DFT results

formula; space group; case; method; remark; result
TiSi; Pnma; Ge on Si's site, rich limits set by the pure elements or spontaneous vacancies, ignoring other compounds; RPBE on r2SCAN geometries; not checked against measurements; "solution energy (Ti-rich, Ge from bulk Ge) -1.03 eV; solution energy (Si-rich, Ge from bulk Ge) 0.45 eV"
interstitially incorporated Bi in amorphous La2O3; -; charge +2, Fermi level at mid-gap, mean over cells' lowest sites; r2SCAN+rVV10 on r2SCAN geometries; "not checked against measurements; a learned potential made the glass; an electronic state is unsure; the glass settled further in some cells"; "solution energy (against bulk Bi) 0.17 eV; solution energy (against a free Bi atom) -2.38 eV"
interstitially incorporated Co in amorphous Si4O5N2; -; charge +2, Fermi level at mid-gap, mean over cells' lowest sites; r2SCAN+rVV10 on r2SCAN geometries; "not checked against measurements; a learned potential made the glass"; "solution energy (against bulk Co) 3.32 eV; solution energy (against a free Co atom) -1.57 eV"
interstitially incorporated La in amorphous MgSiO3; -; charge +1, Fermi level at mid-gap, mean over cells' lowest sites; HSE06 on r2SCAN geometries; "not checked against measurements; a learned potential made the glass"; solution energy (against a free La atom) -6.23 eV
an extra W atom in hydrogenated amorphous silicon nitride (SiN:H) with 20% H; -; charge +2, Fermi level at mid-gap, mean over cells' lowest sites; DD-PBE0 on r2SCAN geometries; "not checked against measurements; the glass is a bond-switching model; the glass settled further in some cells"; solution energy (against a free W atom) -3.52 eV
an extra Co atom in amorphous MgAl2O4; -; charge +2, Fermi level at mid-gap, mean over cells' lowest sites; DD-PBE0 on r2SCAN geometries; "not checked against measurements; a learned potential made the glass"; solution energy (against a free Co atom) -3.26 eV
Nb4N3; I4/mmm; In(i) defect; PBEsol on r2SCAN geometries; not checked against measurements; solution energy (against bulk In) 7.35 eV
Ta4N5; I4/m; Cd(Ta) defect; optB86b-vdW on r2SCAN geometries; not checked against measurements; solution energy (against bulk Cd and bulk Ta) 4.97 eV
TiSi2; Cmcm; Li on Si's site, the lowest of the inequivalent sites, rich limits set by the pure elements or spontaneous vacancies, ignoring other compounds; PBEsol on r2SCAN geometries; not checked against measurements; "solution energy (Ti-rich, Li from bulk Li) -0.64 eV; solution energy (Si-rich, Li from bulk Li) 0.37 eV"
IrO2; P42/mnm; Ga on Ir's site, rich limits set by the pure elements or spontaneous vacancies, ignoring other compounds; PBEsol on r2SCAN geometries; not checked against measurements; "solution energy (Ir-rich, Ga from bulk Ga) -2.65 eV; solution energy (O-rich, Ga from bulk Ga) -5.30 eV"
divanadium nitride; P-31m; Ta(V) defect, rich limits set by the pure elements or spontaneous vacancies, ignoring other compounds; r²SCAN; not checked against measurements; "solution energy (V-rich, Ta from bulk Ta) 0.48 eV; solution energy (N-rich, Ta from bulk Ta) -1.16 eV"
TaN; P-62m; Be on Ta's site, the lowest of the inequivalent sites, rich limits set by the pure elements or spontaneous vacancies, ignoring other compounds; optB86b-vdW on r2SCAN geometries; "not checked against measurements; may not be converged with the cell's size"; "solution energy (Ta-rich, Be from bulk Be) 2.06 eV; solution energy (N-rich, Be from bulk Be) -0.62 eV"
an extra Ir atom in amorphous Ta2O5; -; charge -1, Fermi level at mid-gap, mean over cells' lowest sites; r2SCAN+rVV10 on r2SCAN geometries; "not checked against measurements; a learned potential made the glass"; "solution energy (against bulk Ir) 3.78 eV; solution energy (against a free Ir atom) -3.80 eV"
nickel disilicide; Fm-3m; Ta(i) defect; optB86b-vdW on r2SCAN geometries; not checked against measurements; solution energy (against bulk Ta) 0.42 eV
tungsten hemicarbide; P-31m; Pd(C) defect, the lowest of the inequivalent sites, rich limits set by the pure elements or spontaneous vacancies, ignoring other compounds; r²SCAN; not checked against measurements; "solution energy (W-rich, Pd from bulk Pd) 4.77 eV; solution energy (C-rich, Pd from bulk Pd) 4.86 eV"
interstitially incorporated Au in amorphous Al2O3; -; charge -1, Fermi level at mid-gap, mean over cells' lowest sites; PBEsol on r2SCAN geometries; "not checked against measurements; a learned potential made the glass"; "solution energy (against bulk Au) 2.67 eV; solution energy (against a free Au atom) -1.06 eV"